Simulation summary

According to PBEsol ΔSCF on r2SCAN+rVV10 geometries, a C atom (in C5H10O2; bonded to 2 O and C, and to C of the surface) of reacted tBuCOOH (turned into C6H13O2 (with CH3 from the slab, on Si)) on amorphous SiO₂ with 4.1 Si-CH₃ groups/nm² (adsorbed at an areal density of 0.69/nm²) (remark: its lab check passed, but had no case like this; one small patch, and a learned potential made the glass; other products may be lower) has a C 1s binding energy (referenced to the vacuum level of the adsorbate-free surface, calibrated to one measured line) of 292.76 eV.

At the r2SCAN-D4//ωB97X-D3(BJ) level, gaseous Mo(SiH3O)2Br2 (remark: the singlet is spin-contaminated, so the true gap may be twice this) shows a singlet–triplet splitting E(S) − E(T) of 39.5 kJ mol⁻¹.

According to r2SCAN-D4//ωB97X-D3(BJ), the gas-phase dissociative electron attachment e⁻ + HfCl2(NMe2) → HfCl2 + NMe2⁻ (remark: not checked against measurements) has a thermochemical threshold at 0 K of 3.75 eV.

At the ωB97M-V/SMD//B3LYP-D4 level, the aqueous cleavage of the Si-C bond of SiF-CH2 at a corner of the cage Si4(CH2)6, whose other corners bear H (a cluster model of SiC) by F⁻ (microsolvated by 3 extra waters, 1 mol/L etchant, associative route) (remark: this method missed its lab check) shows a Gibbs free energy of activation ΔG‡ at 25 °C for the greatest climb from the reactants or any previously reached minimum of 164.7 kJ mol⁻¹, a base-10 logarithm of the per-bond Eyring rate in s⁻¹ at 25 °C and an etchant concentration of 1 mol L⁻¹ of -16.1 and a log k_2 (Eyring, per bond, k_2 in M⁻¹ s⁻¹, 25 °C, infinite dilution) of -16.1.

According to optB88-vdW//rev-vdW-DF2, the reaction HCl* → Cl* + H* on Mo(110) precovered with 5.3 C per nm² (1.12 nm² cell) (remark: not checked against measurements; an adsorbed state may be short-lived; the surface itself rearranges; the layer rearranges into a lower form than its reference; the layer has a lower arrangement that the search missed) has a reaction energy with each species adsorbed separately of -2.60 eV.

According to r2SCAN-D4/SMD//B3LYP-D4, the aqueous cleavage of the Y-O bond of Y(OH)2(H2O)-OSi(OH)3 (a cluster model of a silicate of Y) by OH⁻ (3 further explicit waters, etchant at 1 mol/L, hydrolysis) (remark: this method missed its lab check; includes the metal's uptake of water; the metal may hold too few waters; forms with a further bridge, which can be much lower, were left out) has a Gibbs free energy of the reactant complex relative to the separated reactants at 25 °C of -60.5 kJ mol⁻¹, an activation free energy ΔG‡ for breaking the Y-O bond at 25 °C (referenced to infinitely separated reactants) of -32.9 kJ mol⁻¹ and a ΔG(separated reactants → product complex) at 25 °C of -35.1 kJ mol⁻¹.

According to scalar-relativistic r2SCAN, an isolated pair of neutral Ga and Sn atoms (lowest electronic state found, the interaction energy over the bare nuclei's repulsion) (remark: not checked against measurements) has a screening function at an interatomic distance of 1.3 Å of 0.00249, a screening function at an interatomic distance of 1.4 Å of 0.00172, a screening function at an interatomic distance of 1.5 Å of 0.00118, a screening function at an interatomic distance of 1.6 Å of 0.000785, a screening function at an interatomic distance of 1.8 Å of 0.000296 and a screening function at an interatomic distance of 2 Å of 3.96e-05.

At the r2SCAN-D4//ωB97X-D3(BJ) level, the reactant adduct in the vapor-phase ligand-exchange step CuCl + Zn(C₂H₅)₂ → Cu(C₂H₅) + Zn(C₂H₅)Cl (spin singlet) (remark: not checked against measurements) shows an enthalpy at 298 K with respect to the infinitely separated reactants of -168.5 kJ mol⁻¹.

At the rev-vdW-DF2//r2SCAN+rVV10 level, the reaction [C2H3O2]* + Mo(MeCp)(CO)2(NO) → [C2H3O2]Mo(MeCp)(CO)(NO)* + CO (Mo(MeCp)(CO)2(NO) = dicarbonyl(methylcyclopentadienyl)(nitrosyl)molybdenum) at a full inhibitor layer of acetic acid (bound by AcOH → C2H3O2* + ½ H2; 7.4 per nm²), less one molecule per cell, on pristine W(110) (1.48 nm² surface unit cell) (remark: not checked against measurements) shows an energy of the adsorbed products relative to the separated reactants of 1.44 eV and an overall energy change of reaction from isolated reactants to isolated products of 1.54 eV.

According to rev-vdW-DF2, the band of the Ge-H stretch of GeH bonded to three Ge (12 modes per cell) on H/Ge(110) at 1 ML coverage (one H atop each surface Ge) (1.4 nm² supercell) (remark: not checked against measurements) has an infrared band strength per cell for out-of-plane polarisation of 180 km/mol.

According to vdW-DF2, thiophene adsorbed on Co(0001), with a full layer of H in fcc hollows (coverage 1.19 per nm², reacted: C4H6S (with H2 from the surface, on Co)) (remark: not checked against measurements; other products may be lower) has a reactive adsorption energy from the gas (negative if exothermic) of -0.63 eV.

According to r2SCAN+rVV10, the reaction H2S → SH* + H* (dissociative adsorption) on clean amorphous InGaZnO₄ surface (1.16 nm² surface cell) (remark: one patch of a glass that a learned potential made) has a ZPE correction to the pre-reaction adsorption energy of 0.07 eV and a zero-point correction to the reaction energy (from the separated reactants to the product) of 0.13 eV.

At the r2SCAN+rVV10 level, a free-standing brookite TiO₂(001) slab with 6 cation layers (both surfaces with 2 × (2 F in place of one O) per 50 Å² cell each, indexed to a 9.2 Å × 5.4 Å × 5.1 Å cell) (remark: not checked against measurements) shows a mean cation–O bond length for 3-coordinate O on the higher-vacuum-level side of 1.97 Å and an average net Bader charge of O with 3 cation neighbors at the face with the higher E_vac of -1.16 e.

According to r2SCAN on HSE06 geometries, a complex of a silicon vacancy defect and a chlorine substitutional on carbon (VSi–ClC) in 4H-silicon carbide (P6₃mc, #186) (4H polytype, charge 0, spin 1/2, on the hexagonal site of C and the quasi-cubic site of Si, about C1 symmetry, nucleus: C with 3 Si at 1.79 to 1.80 Å, 3.37 Å from the atom with the most spin) has a Voronoi spin population of the atom of 0.151 electrons.

At the harmonic transition-state theory on RPBE//rev-vdW-DF2 level, the reaction Ru(EtCp)(dmpd)* → Ru(EtCp)* + dmpd* on Ru(0001) precovered with 5.0 H per nm² (1.59 nm² cell, dmpd: 2,4-dimethylpentadienyl) (remark: the search may have missed a lower arrangement of the layer; any barrier to entering the layer is left out; DFT didn't follow the whole path; may be too fast, as any rise to the separated fragments isn't counted) shows a log10 of the reactive sticking probability at 300 °C, assuming no blocking by the layer of -20.2.

According to rev-vdW-DF2, F in place of one Ni atom 3.3 Å below the Ni/Si-terminated NiSi(010) surface (axes b < a < c, F relaxes off the site) (remark: this method missed its lab check on pure metals) has a substitutional defect formation energy E_f (F source: gaseous HF − ½ H₂, Ni sink: ferromagnetic solid Ni) of 3.05 eV and an impurity segregation energy, E(this site) − E(same site type 5.0 Å deep) of -0.14 eV.